With r2SCAN+rVV10, we obtain for orthorhombic CrCsS$_{2}$ (Immm) a magnetization M of 0.00 μ_B/atom.
With r2SCAN+U+rVV10, we obtain for monoclinic MnBr (P2$_{1}$/m) a magnetization M of 0.00 μ_B/atom.
Calculations on orthorhombic Co$_{2}$MoB$_{4}$ (Immm) with r²SCAN yield a magnetization M of 0.00 μ_B/atom.
With r2SCAN+rVV10, we obtain for hexagonal FeBa$_{3}$S$_{5}$ (P-6) a magnetization M of 0.00 μ_B/atom.